Simulation summary

Formula	Space group	Functional	Theoretical smallest direct gap [eV]
SnGeSi4	P3m1	HSE03	0.751
BaHfGe2O7	Imma	PBE0	4.657